Task: estimate the LAK on r2SCAN geometries result for an O atom (bonded to 1 In, 2 Ga and 1 Zn; 3.88 Å from the defect) at interstitial H (charge -1; as a hydroxyl; nearest metals Zn at 2.4 Å, Ga at 2.4 Å, Ga at 2.8 Å, Ga at 3.4 Å and Ga at 3.6 Å) in amorphous InGaZnO4 cooled from the melt at 270 K/ps (remark: such values missed their lab check; a learned potential made the glass; metals trap two of the electrons, and in HSE06 such forms are almost never as stable as charge +1; includes a lasting rearrangement of the glass).
Answer: ¹⁷O NMR quadrupolar coupling parameter C_Q -2.66 MHz

Task: estimate the HSE06 on r2SCAN geometries result for an O atom (bonded to 1 In and 3 Zn; 3.07 Å from the defect) at an O vacancy holding one H (charge +1; as H on metal; the missing O was bonded to 1 In and 3 Zn; nearest metals Zn at 1.7 Å, In at 2.1 Å, Zn at 2.2 Å, Zn at 2.5 Å and Zn at 3.1 Å) in a-In-Zn-O (cation ratio In:Zn = 1:3) (remark: such values missed their lab check; a learned potential made the glass).
Answer: ¹⁷O NMR quadrupolar coupling parameter C_Q 2.00 MHz